Calculated properties

We ran r2SCAN on a Na interstitial in cubic NiSi2 (nickel disilicide) (Fm-3m) and found that its Bader charge of Na is 0.74 e, its magnetic moment of Na is 0 μB, its relaxation volume is 17.3 Å³, its shortest Na-Si distance is 2.48 Å and its shortest Na-Ni distance is 2.72 Å.

We ran r2SCAN on Na substituted at the Ti position in non-crystalline Ti47N33O20 (averaged over sites) (remark: a learned potential made the glass) and found that its Bader charge of Na is 0.82 e, its Bader volume of Na is 6.5 Å³, its magnetic moment of Na is 0 μB and its distance from Na to its nearest atom is 2.17 Å.

We ran r2SCAN on Na replacing Ta in hexagonal TaN (tantalum(III) nitride) (P-62m) (most stable of the symmetry-inequivalent sites) and found that its Bader charge of Na is 0.82 e, its magnetic moment of Na is 0 μB, its relaxation volume is 0.7 Å³, its shortest Na-N distance is 2.25 Å and its shortest Na-Ta distance is 2.87 Å.

We ran r2SCAN on Na replacing Nb in trigonal Nb2N (niobium subnitride) (P-31m) and found that its Bader charge of Na is 0.77 e, its magnetic moment of Na is 0 μB, its relaxation volume is 1.3 Å³ and its shortest Na-N distance is 2.25 Å.

We ran r2SCAN on Na migration by the vacancy mechanism in RuTi (Pm-3m) (on Ru's site, paired with a vacancy of Ru) and found that its Bader charge of Na (in the lowest state) is 0.68 e, its magnetic moment of Na (in the lowest state) is 0 μB, its relaxation volume (in the lowest state) is 1.4 Å³, its shortest Na-Ti distance (in the lowest state) is 2.68 Å and its shortest Na-Ru distance (in the lowest state) is 3.06 Å.